DFT results

According to HSE06@PBE, the (110) surface of BeZnO2 (I-42d) (7.6 Å film) has a calculated smallest valence-to-conduction band gap at the same k-point of 4.573 eV.

At the GGA-PBEsol level, a (001) slab of Sn (about 9 Å thick, with Bi for the outermost Sn) (remark: doubtful) shows a workfunction of 3.8 eV.

At the r²SCAN level, AlB2-type TaB2 (P6/mmm) shows a mean density of states in a window of roughly ±0.4 eV centred on EF of 0.301 states/eV per atom.

According to PBE+D3(BJ), a two-dimensional structure of HfTaS2Te2 (P2/m) (2 layers) has a cleavage energy of 0.6 J/m².

According to GGA-PBEsol, a neutral N self-interstitial in Mg4HfN4 (P-43m) (36-atom cell, from the pure elements) has an E_f of 1.6 eV.

At the GGA-PBE level, the (100) Ca6AuMg surface (C2/m) (11.8 Å film) shows a workfunction of 2.8 eV.

At the SevenNet-l3i5+D3(BJ) (machine-learned potential) level, a two-dimensional structure of monoclinic GeAs (2 layers) shows a cleavage energy of 0.5 J/m².

At the GGA-PBEsol level, neutral interstitial O in AlN (36-atom cell, Al-rich) shows an E_f of 1.2 eV.

At the GGA-PBEsol level, the (111) C surface (Fd-3m) (4.1 Å film, hydrogen-capped) shows a z_max − z_min of the non-H nuclei in the slab of 2.521 angstrom and a shortest distance between non-H atoms of 1.529 angstrom.

According to GGA-PBEsol, a neutral S-on-As antisite in a sheet of AsSbSTe2 (under +1.5% of biaxial strain in its plane, 35-atom cell) (remark: doubtful) has a workfunction of 5.6 eV.

According to GGA-PBE, the (001) B1 MgSe surface (8.2 Å film) has a CBM depth below vacuum of 3.5 eV.

At the LDA+U level, a neutral Ti interstitial in TiSiO4 (F-43m) (24-atom cell) shows a calculated widest DOS gap near the Fermi level EF of 2.837 eV and a calculated electronic gap between occupied and empty levels of 0.229 eV.

At the GGA-PBE level, a substitutional Ge impurity at the As site (site 5 of 5) in Ba7Ga4As9 (Pmmn) (1 in 18) (remark: doubtful) shows a mean density of states in a window of roughly ±0.4 eV centred on EF of 0.163 states/eV per atom.

According to SevenNet-l3i5+D3(BJ) (machine-learned potential), Mg2HgZnSe4 (Cm) has a wavenumber of the lowest-lying optical phonon at the Brillouin zone centre (negative if imaginary) of 27.29 cm^-1.

According to revPBE+D3(BJ), the (100) surface of Au3CuSn4 (C2/m) (10.8 Å film) has a workfunction of 4.5 eV.

At the revPBE level, Na4MnNiCl8 (P2/m) (remark: doubtful: it includes the strain energy of another functional's geometry) shows a mixing enthalpy with respect to Pbam Na2MnCl4 and Pbam Na2NiCl4 of 1.004 meV per atom.